Computed values

With optB88-vdW//r2SCAN+rVV10, we obtain for the reaction O-H* + HfCl4 → O-HfCl3* + HCl at a full inhibitor layer of 1,3-dimethylimidazol-2-ylidene (bound by IMe + H* → C5H9N2*; 0.8 per nm²) on OH-terminated amorphous HfO2 (6.7 OH nm⁻²) (1.19 nm² supercell) (remark: not checked against measurements; from a constrained structure, not a true saddle; one patch of a glass that a learned potential made; the products lie above the transition state) a transition-state energy (relative to the separated reactants) of -1.68 eV and a shift of the transition-state energy by the inhibitor (inhibited less uninhibited surface, each at its best site) of -0.19 eV.